Calculated properties

| crystal | case | method | remark | result |
|---|---|---|---|---|
| adlayer of iPr-dad on Al/Co-terminated CoAl(110) | 1.6 nm² cell, iPr-dad: 1,4-diisopropyl-1,4-diazabutadiene | rev-vdW-DF2 | at best metastable in rev-vdW-DF2; a forced packing, past saturation | work function Φ at 3.1 nm⁻² 3.35 eV; q_Bader per adsorbate (average, 3.1 nm⁻²) -1.41 e |
| WF6 on the (101) surface of α-cristobalite SiO2 carrying 4.9 F atoms per nm² | adsorbed without dissociation, 0.61/nm² | r2SCAN+rVV10 | - | minimum non-bonding separation of adsorbate F from surface Si 3.21 angstrom; largest W-F bond length change, adsorbed minus free molecule 0.014 angstrom |
| Al2O3 on SiO2 (both amorphous) | O atom (bonded to 4 Al at 1.75 to 2.28 Å; 2.1 Å from the defect's centre; 5.5 Å into the amorphous Al2O3 from the interface) at an O vacancy (charge +2; 4.4 Å into the amorphous Al2O3 from the interface) in a stack | HSE06 | one small model of the interface; includes a wider rearrangement of the stack | ground-state intrinsic atomic orbital (IAO) charge on the oxygen atom -0.88 e |
| amorphous phase of InGaZnO4 (270 K/ps quench) | O atom (neighbours Ga at 1.95 Å (which has 5 O), Zn at 1.98 Å (4 O), Zn at 2.10 Å (5 O), In at 2.37 Å (6 O)), non-defective cell, melt-quench realization 4, spectrum broadened by 1 eV, photon energies calibrated using the experimental ZnO peak | LAK with a full core hole on r2SCAN geometries | such values missed their lab check; a learned potential made the glass | X-ray absorption onset E_onset at the O K edge (0.25 Mb criterion) 531.99 eV; O K-edge XAS centroid (528–548 eV) 538.10 eV; 1st peak energy in O K-XANES (of 3 peaks) 533.5 eV; E_peak (O K-edge XAS, 2nd of 3 peaks) 536.7 eV; energy position of peak 3 of 3 in the O K-edge absorption spectrum 540.6 eV |
| Al2O3 on InGaZnO4 (both amorphous) | In atom (bonded to 5 O at 2.05 to 2.32 Å; 6.9 Å into the amorphous InGaZnO4 from the interface) in a stack | PBEsol ΔSCF on HSE06 geometries | atoms' shifts narrowly missed their lab check; one small model of the interface | In 3d chemical shift from the average binding energy in the bulk-like region of the amorphous InGaZnO4 -0.03 eV; initial-state (IS) term of the In 3d core-level shift (CLS) with the mean line inside the amorphous InGaZnO4 taken as zero -0.03 eV; core-hole screening contribution to the In 3d shift with respect to the average line in the interior of the amorphous InGaZnO4 0.00 eV |
| [In(C2H3N3)(H2O)5]3+ = [In(C2H3N3)(OH)(H2O)4]2+ + H+ (aqueous) | ligand, in any protonation state: 1,2,4-triazole | r2SCAN-D4/SMD//B3LYP-D4 with no outer waters and a literature proton hydration energy | the same calculation in ωB97M-V/SMD missed its lab check; the method's mean absolute error on like measurements is 4.0 log units | acidity constant pK_a at 25 °C -0.8 |
| clean w-ZnO(10-10) | reaction Zn* + 2 HCl(g) + THF(g) → Zn vacancy holding 2 H + ZnCl2(THF)(g) at a top Zn atom (originally bonded to 3 O), 1.34 nm² surface cell | rev-vdW-DF2//r2SCAN+rVV10 | not checked against measurements | net reaction energy per atom removed -1.92 eV |
| amorphous In-Ga oxide (In:Ga = 1:2) | H atom (neighbours Ga at 1.72 Å (which has 4 O), Ga at 1.85 Å (4 O); nearest O at 2.32 and 2.40 Å) at an O vacancy holding two H (charge +2; as one H on metal and a hydroxyl; the missing O was bonded to 4 Ga; nearest metals Ga at 1.8 Å, Ga at 2.0 Å, Ga at 2.2 Å, Ga at 2.2 Å and Ga at 3.3 Å) | LAK on r2SCAN geometries | such values missed their lab check, which had only other elements; a learned potential made the glass | ²H QCC (C_Q) -0.039 MHz; quadrupolar asymmetry parameter ηQ 0.60 |
| bare (0001) face of ruthenium | dicarbonyl(cyclopentadienyl)(ethyl)ruthenium adsorbed on a full inhibitor layer of butanethiol (bound by BuSH → C4H9S* + ½ H2; 5.7 per nm²), less one molecule per cell,, 1.57 nm² supercell | transition-state theory on rev-vdW-DF2//r2SCAN+rVV10 | not checked against measurements; with estimated vibrations | lg(k_des/s⁻¹), molecular desorption, T = 150 °C 12.9 |
| Mo(110) with Pb on 1/4 of the lattice sites of the first layer | - | r2SCAN+rVV10 | the added element's arrangement is assumed | vacuum work function 4.33 eV |
| an extra Al atom in phosphosilicate glass with one P to eight Si | charge +2, Fermi level at mid-gap, mean over cells' lowest sites | PBEsol on r2SCAN geometries | not checked against measurements; the glass is a bond-switching model; charge or spin leaves the guest in some cells | dissolution energy relative to bulk Al 1.15 eV; E_sol vs. isolated Al atom -2.66 eV |
| amorphous In-Ga-Zn oxide (In:Ga:Zn = 1:2:1) | O atom (of a hydroxyl; neighbours Ga at 2.05 Å (which has 5 O), Ga at 2.20 Å (4 O), In at 2.40 Å (7 O); H at 0.984 Å; 0.98 Å from the defect) at interstitial H (charge -1; as a hydroxyl; nearest metals Ga at 2.5 Å, Ga at 2.6 Å, Ga at 2.6 Å, Ga at 2.6 Å and In at 2.6 Å) | HSE06 ΔSCF on r2SCAN geometries | a learned potential made the glass; metals trap two of the electrons, and in HSE06 such forms are almost never as stable as charge +1; without the cell's charged background, about 0.2 eV higher per unit of positive charge | ΔBE(O 1s) relative to the O mean in the defect-free film 0.17 eV |